A Sc_B center in cubic BAs [F-43m] was studied in HSE06 hybrid DFT, where its nearest-neighbor Sc-B distance (charge state +1) equals 2.31 Å, its distance of the Sc atom from the lattice site, charge +1 equals 1.69 Å, its nearest-neighbor Sc-As distance (charge state 0) equals 2.36 Å and its distance of the Sc atom from the lattice site, charge 0 equals 1.20 Å.